Crystal, Symmetry, Method, Formation enthalpy [eV per atom]
trigonal Pt₃AuInSn intermetallic, P3m1, SevenNet-l3i5 (machine-learned potential), -0.33